Computed values

Task: estimate the HSE12s result for a neutral Nb-on-Mo antisite defect (site 3 of 3) in NbMo11Al4 (#121) (supercell of 32 atoms) (remark: doubtful: the average over energy may be far from the value at the Fermi level itself, and can even change the other way).
Answer: density of states within about 0.4 eV of the Fermi level 0.310 states/eV per atom

Q: What does r²SCAN give for a neutral vacancy on the Ir sublattice in Sc5Ir3 (#193) (supercell of 32 atoms)?
A: The density of states within about 0.4 eV of the Fermi level is 0.803 states/eV per atom.